Calculated properties

free-standing (110) slab of tetragonal (P42/nmc) ZrO2 with 6 cation layers, hkl in the 3.6 × 3.6 × 5.2 Å cell setting, NH-for-O substitution at 2 per 26 Å² on each face; r2SCAN+rVV10 (remark: not checked against measurements; it may have no barrier to the lower form; only metastable); cation Bader charge averaged over cation layer 1 on both sides (layer 1 = outermost) 2.53 e; cation Bader charge averaged over cation layer 2 on both sides (layer 1 = outermost) 2.66 e; cation Bader charge averaged over cation layer 3 on both sides (layer 1 = outermost) 2.68 e
unsupported 6-cation-layer Hf0.5Zr0.5O2 (001) slab cleaved from the antipolar Pbca phase, bare slab biaxially strained by +3%, Hf and Zr on alternating cation planes, indices based on a 10.0 × 5.2 × 5.1 Å unit cell; r2SCAN+rVV10 (remark: not checked against measurements); cation Bader charge averaged over cation layer 1 on both sides (layer 1 = outermost) 2.57 e; cation Bader charge averaged over cation layer 2 on both sides (layer 1 = outermost) 2.66 e; cation Bader charge averaged over cation layer 3 on both sides (layer 1 = outermost) 2.67 e
freestanding (111)-oriented HfO2 thin film 5 cation layers thick, cut from the ferroelectric orthorhombic Pca2_1 phase, polar axis: c, biaxial strain: -3%, adsorbates: none, face labels: by as-cut polarization; r2SCAN+rVV10 (remark: not checked against measurements; the film left that phase as it relaxed, and what it became depends on the search); mean Bader charge of the cations in cation layer 1 from the face the polarization points toward 2.67 e; mean Bader charge of the cations in cation layer 2 from the face the polarization points toward 2.68 e; mean Bader charge of the cations in cation layer 3 from the face the polarization points toward 2.68 e; mean Bader charge of the cations in cation layer 4 from the face the polarization points toward 2.68 e; mean Bader charge of the cations in cation layer 5 from the face the polarization points toward 2.67 e